According to r²SCAN+U, LiMnRe3O12 (space group P1) has a largest atomic moment of 4.20 μB, a magnetisation of 0.00 T and a lead of parallel spins over the best other order of -4 meV per magnetic atom.

According to r2SCAN, monoclinic Cs3NiS3 (space group C2/m, #12) has a largest atomic moment of 1.47 μB, a magnetisation of 0.00 T and a lead of parallel spins over the best other order of -72 meV per magnetic atom.

According to r2SCAN, U2PtC2 (space group I4/mmm) has a largest atomic moment of 1.32 μB, a magnetisation of 0.47 T, a size of the spin polarisation at Fermi level of 35 % and a lead of parallel spins over the best other order of 32 meV per magnetic atom.

At the r²SCAN+rVV10 level, orthorhombic perovskite lanthanum manganite shows a largest atomic moment of 3.38 μB, a magnetisation of 0.78 T, a size of the spin polarisation at Fermi level of 100 % and a lead of parallel spins over the best other order of 59 meV per magnetic atom. In experiments on LaMnO3 (Pnma), the ordered moment is 3.7 μB (for Mn).

According to r²SCAN+U+rVV10, tetragonal Rb2NiMnBr6 (space group I4/m, #87) has a largest atomic moment of 4.48 μB, a magnetisation of 0.12 T and a lead of parallel spins over the best other order of -89.5 meV per magnetic atom.

According to r²SCAN+U, rhombohedral Cr2Si4O11 (space group R3, #146) has a largest atomic moment of 2.40 μB, a magnetisation of 0.00 T and a lead of parallel spins over the best other order of -120 meV per magnetic atom.

According to r2SCAN, rhombohedral K2Eu(CO3)2 (space group R-3m, #166) has a largest atomic moment of 6.73 μB, a magnetisation of 0.50 T and a lead of parallel spins over the best other order of 0.0 meV per magnetic atom.

According to r²SCAN+U+rVV10, rhombohedral RhMo(OH)6 (space group R3, #146) has a largest atomic moment of 1.77 μB, a magnetisation of 0.00 T and a lead of parallel spins over the best other order of -4.3 meV per magnetic atom.

According to PBE, cubic K2ReI6 (potassium hexaiodorhenate(IV)) (space group Fm-3m, #225) has a largest atomic moment of 2.00 μB, a magnetisation of 0.00 T and a lead of parallel spins over the best other order of -27 meV per magnetic atom.

According to r2SCAN, perovskite CdVO3 (space group Pnma) (remark: the magnetic order is undecided) has a largest atomic moment of 0.84 μB, a magnetisation of 0.22 T, a size of the spin polarisation at Fermi level of 100 % and a lead of parallel spins over the best other order of 1 meV per magnetic atom.

At the r²SCAN+rVV10 level, orthorhombic RbFeBeAs2 (space group Pmmn, #59) shows a largest atomic moment of 2.87 μB, a magnetisation of 0.00 T, a size of the spin polarisation at Fermi level of 0.0 % and a lead of parallel spins over the best other order of -196 meV per magnetic atom.

According to r2SCAN, triclinic Cs4MnS4 (space group P-1, #2) has a largest atomic moment of 4.09 μB, a magnetisation of 0.00 T and a lead of parallel spins over the best other order of -143 meV per magnetic atom.